When the gas-phase dissociative ionization e⁻ + TiCl3(NC4H8) → TiCl3⁺ + NC4H8 + 2 e⁻ (ligand: pyrrolidino) is calculated with PBE0-D3(BJ)//ωB97X-D3(BJ) (remark: not checked against measurements), the thermochemical threshold energy at 0 K is 11.96 eV.